DFT results

r2SCAN+rVV10 predicts that GaTl5Cl8 (F-43m, no. 216) has a gallium electric field gradient (V_zz) of 0.00 ×10²¹ V/m².
r²SCAN gives Zr2ScYP4 (P2/m, no. 10) an yttrium electric field gradient (V_zz) of 0.50 ×10²¹ V/m², an yttrium electric field gradient (EFG) asymmetry parameter of 0.56, a scandium electric field gradient (V_zz) of 0.41 ×10²¹ V/m², a scandium electric field gradient (EFG) asymmetry parameter of 0.45, a magnitude of C_Q(Sc) of 2.19 MHz and a maximum scandium nuclear quadrupole resonance (NQR) frequency of 0.459 MHz.
r²SCAN gives BaSr2Ga (Cmcm) a barium electric field gradient (V_zz) of -9.07 ×10²¹ V/m², a barium electric field gradient (EFG) asymmetry parameter of 0.06, a magnitude of C_Q(Ba) of 51.8 MHz, a maximum barium nuclear quadrupole resonance (NQR) frequency of 25.9 MHz, a strontium electric field gradient (V_zz) of 3.18 ×10²¹ V/m² and a strontium electric field gradient (EFG) asymmetry parameter of 0.57.
r²SCAN predicts that PdMgF6 (P-31c, no. 163) has a magnesium electric field gradient (V_zz) of -0.43 ×10²¹ V/m², a magnesium electric field gradient (EFG) asymmetry parameter of 0.00, a magnitude of C_Q(Mg) of 2.06 MHz, a maximum magnesium nuclear quadrupole resonance (NQR) frequency of 0.618 MHz, a fluorine electric field gradient (V_zz) of 22.5 ×10²¹ V/m² and a fluorine electric field gradient (EFG) asymmetry parameter of 0.14.
r2SCAN+U gives Fr2TlVF6 (R-3m) a francium electric field gradient (V_zz) of 1.50 ×10²¹ V/m², a francium electric field gradient (EFG) asymmetry parameter of 0.00, a thallium electric field gradient (V_zz) of -0.25 ×10²¹ V/m², a thallium electric field gradient (EFG) asymmetry parameter of 0.00, a vanadium electric field gradient (V_zz) of 8.43 ×10²¹ V/m² and a vanadium electric field gradient (EFG) asymmetry parameter of 0.00.
r2SCAN+U gives Cr2NbV3P6O24 (P1, no. 1) a niobium electric field gradient (V_zz) of -7.32 ×10²¹ V/m², a niobium electric field gradient (EFG) asymmetry parameter of 0.73, a magnitude of C_Q(Nb) of 56.6 MHz and a maximum niobium nuclear quadrupole resonance (NQR) frequency of 9.02 MHz.
r2SCAN+rVV10 gives ZrBi3Tl3Te8 (R-3m, no. 166) a zirconium electric field gradient (V_zz) of 0.186 ×10²¹ V/m², a zirconium electric field gradient (EFG) asymmetry parameter of 0.00, a magnitude of C_Q(Zr) of 0.792 MHz and a maximum zirconium nuclear quadrupole resonance (NQR) frequency of 0.238 MHz.
r2SCAN+rVV10 predicts that InKCsCl3 (C2/m, no. 12) has a cesium electric field gradient (V_zz) of 8.85 ×10²¹ V/m², a cesium electric field gradient (EFG) asymmetry parameter of 0.85, a magnitude of C_Q(Cs) of 0.734 MHz, a maximum cesium nuclear quadrupole resonance (NQR) frequency of 0.145 MHz, a potassium electric field gradient (V_zz) of 1.14 ×10²¹ V/m² and a potassium electric field gradient (EFG) asymmetry parameter of 0.57.
r2SCAN+rVV10 gives C18H15FN2O2 (P-1, no. 2) a fluorine electric field gradient (V_zz) of 27.1 ×10²¹ V/m² and a fluorine electric field gradient (EFG) asymmetry parameter of 0.16.
r²SCAN predicts that Pr2SiO4CN2 (P-1, no. 2) has a silicon electric field gradient (V_zz) of -2.79 ×10²¹ V/m², a silicon electric field gradient (EFG) asymmetry parameter of 0.41, a carbon electric field gradient (V_zz) of -4.19 ×10²¹ V/m² and a carbon electric field gradient (EFG) asymmetry parameter of 0.08.
r2SCAN+rVV10 gives HfSe2Cl12 (Fdd2, no. 43) a hafnium electric field gradient (V_zz) of -1.53 ×10²¹ V/m², a hafnium electric field gradient (EFG) asymmetry parameter of 0.25, a magnitude of C_Q(Hf) of 125 MHz, a maximum hafnium nuclear quadrupole resonance (NQR) frequency of 26.6 MHz, a selenium electric field gradient (V_zz) of -15.4 ×10²¹ V/m² and a selenium electric field gradient (EFG) asymmetry parameter of 0.06.
r2SCAN+U+rVV10 gives Sr3MnBr8 (C222) a manganese electric field gradient (V_zz) of -0.91 ×10²¹ V/m², a manganese electric field gradient (EFG) asymmetry parameter of 0.03, a magnitude of C_Q(Mn) of 7.29 MHz and a maximum manganese nuclear quadrupole resonance (NQR) frequency of 2.19 MHz.
r²SCAN gives FeRh4CuAl2 (P4/mmm) an iron electric field gradient (V_zz) of -0.40 ×10²¹ V/m², an iron electric field gradient (EFG) asymmetry parameter of 0.00, a rhodium electric field gradient (V_zz) of -1.75 ×10²¹ V/m², a rhodium electric field gradient (EFG) asymmetry parameter of 0.85, a copper electric field gradient (V_zz) of 0.18 ×10²¹ V/m² and a copper electric field gradient (EFG) asymmetry parameter of 0.00.
r²SCAN predicts that PbMgCd2F8 (P2/m) has a lead electric field gradient (V_zz) of 19.1 ×10²¹ V/m², a lead electric field gradient (EFG) asymmetry parameter of 0.06, a magnesium electric field gradient (V_zz) of 0.51 ×10²¹ V/m², a magnesium electric field gradient (EFG) asymmetry parameter of 0.70, a magnitude of C_Q(Mg) of 2.47 MHz and a maximum magnesium nuclear quadrupole resonance (NQR) frequency of 0.687 MHz.
r²SCAN gives Ir2ScY (P4/mmm, no. 123) an yttrium electric field gradient (V_zz) of -4.34 ×10²¹ V/m², an yttrium electric field gradient (EFG) asymmetry parameter of 0.00, a scandium electric field gradient (V_zz) of -0.55 ×10²¹ V/m², a scandium electric field gradient (EFG) asymmetry parameter of 0.00, a magnitude of C_Q(Sc) of 2.93 MHz and a maximum scandium nuclear quadrupole resonance (NQR) frequency of 0.628 MHz.
r²SCAN gives Rh6MgSb4 (P-6m2, no. 187) a magnesium electric field gradient (V_zz) of -0.03 ×10²¹ V/m².
r²SCAN gives Zn5Ag2Ni (I4/mmm, no. 139) a nickel electric field gradient (V_zz) of 0.47 ×10²¹ V/m², a nickel electric field gradient (EFG) asymmetry parameter of 0.00, a magnitude of C_Q(Ni) of 1.83 MHz, a maximum nickel nuclear quadrupole resonance (NQR) frequency of 0.913 MHz, a silver electric field gradient (V_zz) of 3.34 ×10²¹ V/m² and a silver electric field gradient (EFG) asymmetry parameter of 0.00.
r²SCAN gives Sc3Ni3In (Cmcm) an indium electric field gradient (V_zz) of 20.3 ×10²¹ V/m², an indium electric field gradient (EFG) asymmetry parameter of 0.40, a magnitude of C_Q(In) of 379 MHz and a maximum indium nuclear quadrupole resonance (NQR) frequency of 62.3 MHz.
r²SCAN gives Au3PtPd4 (I4/mmm, no. 139) a palladium electric field gradient (V_zz) of 1.79 ×10²¹ V/m², a palladium electric field gradient (EFG) asymmetry parameter of 0.20, a magnitude of C_Q(Pd) of 28.6 MHz and a maximum palladium nuclear quadrupole resonance (NQR) frequency of 8.50 MHz.
r²SCAN predicts that SrUO4 (R-3m) has a strontium electric field gradient (V_zz) of -2.35 ×10²¹ V/m², a strontium electric field gradient (EFG) asymmetry parameter of 0.00, a magnitude of C_Q(Sr) of 17.3 MHz, a maximum strontium nuclear quadrupole resonance (NQR) frequency of 2.89 MHz, a uranium electric field gradient (V_zz) of 20.1 ×10²¹ V/m² and a uranium electric field gradient (EFG) asymmetry parameter of 0.00.
r2SCAN+U+rVV10 predicts that V3SI3Br4 (Cm, no. 8) has a sulfur electric field gradient (V_zz) of -2.11 ×10²¹ V/m², a sulfur electric field gradient (EFG) asymmetry parameter of 0.41, a magnitude of C_Q(S) of 3.54 MHz and a maximum sulfur nuclear quadrupole resonance (NQR) frequency of 1.82 MHz.
r²SCAN gives SrRhAs (I41md) a strontium electric field gradient (V_zz) of -1.63 ×10²¹ V/m², a strontium electric field gradient (EFG) asymmetry parameter of 0.08, a magnitude of C_Q(Sr) of 12.0 MHz, a maximum strontium nuclear quadrupole resonance (NQR) frequency of 2.00 MHz, a rhodium electric field gradient (V_zz) of -5.15 ×10²¹ V/m² and a rhodium electric field gradient (EFG) asymmetry parameter of 0.11.
r2SCAN+rVV10 gives C8H9BrN2O (P21, no. 4) an oxygen electric field gradient (V_zz) of -14.6 ×10²¹ V/m², an oxygen electric field gradient (EFG) asymmetry parameter of 0.40, a magnitude of C_Q(O) of 9.03 MHz, a maximum oxygen nuclear quadrupole resonance (NQR) frequency of 2.63 MHz, a bromine electric field gradient (V_zz) of 72.4 ×10²¹ V/m² and a bromine electric field gradient (EFG) asymmetry parameter of 0.08.
r²SCAN predicts that CaSr2Ba6 (P21/m, no. 11) has a calcium electric field gradient (V_zz) of 0.78 ×10²¹ V/m², a calcium electric field gradient (EFG) asymmetry parameter of 0.04, a magnitude of C_Q(Ca) of 0.768 MHz and a maximum calcium nuclear quadrupole resonance (NQR) frequency of 0.164 MHz.
r2SCAN+U gives Fe4ZnCu3O12 (Im-3, no. 204) a copper electric field gradient (V_zz) of -12.5 ×10²¹ V/m², a copper electric field gradient (EFG) asymmetry parameter of 0.25, a magnitude of C_Q(Cu) of 66.7 MHz, a maximum copper nuclear quadrupole resonance (NQR) frequency of 33.7 MHz, a zinc electric field gradient (V_zz) of -1.21 ×10²¹ V/m² and a zinc electric field gradient (EFG) asymmetry parameter of 0.00.
r²SCAN gives RaMgC2O6 (R-3m, no. 166) a carbon electric field gradient (V_zz) of 3.07 ×10²¹ V/m², a carbon electric field gradient (EFG) asymmetry parameter of 0.00, an oxygen electric field gradient (V_zz) of -12.5 ×10²¹ V/m², an oxygen electric field gradient (EFG) asymmetry parameter of 0.98, a magnitude of C_Q(O) of 7.72 MHz and a maximum oxygen nuclear quadrupole resonance (NQR) frequency of 2.05 MHz.
r²SCAN predicts that Co2Y2La (C2/c, no. 15) has a cobalt electric field gradient (V_zz) of -3.51 ×10²¹ V/m², a cobalt electric field gradient (EFG) asymmetry parameter of 0.82, a magnitude of C_Q(Co) of 35.7 MHz and a maximum cobalt nuclear quadrupole resonance (NQR) frequency of 7.09 MHz.
r2SCAN+rVV10 gives C16H16N2O3S (P-1) a sulfur electric field gradient (V_zz) of 20.5 ×10²¹ V/m², a sulfur electric field gradient (EFG) asymmetry parameter of 0.77, a magnitude of C_Q(S) of 34.4 MHz and a maximum sulfur nuclear quadrupole resonance (NQR) frequency of 18.8 MHz.
r2SCAN+U gives Ba2Co2PaO6 (R-3m) a barium electric field gradient (V_zz) of 1.33 ×10²¹ V/m², a barium electric field gradient (EFG) asymmetry parameter of 0.00, a magnitude of C_Q(Ba) of 7.59 MHz, a maximum barium nuclear quadrupole resonance (NQR) frequency of 3.80 MHz, a cobalt electric field gradient (V_zz) of -1.27 ×10²¹ V/m² and a cobalt electric field gradient (EFG) asymmetry parameter of 0.00.
r2SCAN+rVV10 gives TaAg2RbBr8 (P-1, no. 2) a tantalum electric field gradient (V_zz) of 9.73 ×10²¹ V/m², a tantalum electric field gradient (EFG) asymmetry parameter of 0.55, a magnitude of C_Q(Ta) of 746 MHz and a maximum tantalum nuclear quadrupole resonance (NQR) frequency of 155 MHz.
r²SCAN gives Cs3KSe2O6 (P-3m1, no. 164) an oxygen electric field gradient (V_zz) of 13.6 ×10²¹ V/m², an oxygen electric field gradient (EFG) asymmetry parameter of 0.08, a magnitude of C_Q(O) of 8.45 MHz and a maximum oxygen nuclear quadrupole resonance (NQR) frequency of 2.53 MHz.
r²SCAN gives EuSeO3 (Pnma, no. 62) a europium electric field gradient (V_zz) of -9.24 ×10²¹ V/m², a europium electric field gradient (EFG) asymmetry parameter of 0.26, a magnitude of C_Q(Eu) of 202 MHz, a maximum europium nuclear quadrupole resonance (NQR) frequency of 59.8 MHz, a selenium electric field gradient (V_zz) of -33.1 ×10²¹ V/m² and a selenium electric field gradient (EFG) asymmetry parameter of 0.04.